Computed values

crystal; space group; theory; result
K4LiNp3O12; Im-3m; r²SCAN shifted to the HSE06 gap; "long-wavelength refractive index 1.96; ε_∞ 3.84; real refractive index (589 nm) 2.01; Abbe number V_d 25; E_onset (direct absorption, α = 1/μm) 4.28 eV; calculated absorption onset relative to the band gap 1.32 eV"
LiVSeS; P6_3mc; r²SCAN shifted to the HSE06 gap; "long-wavelength refractive index 3.29; ε_∞ 10.8; real refractive index (589 nm) 2.86; optical birefringence (λ → ∞) 0.929; birefringence Δn at 589 nm 0.421; E_onset (direct absorption, α = 1/μm) 1.56 eV"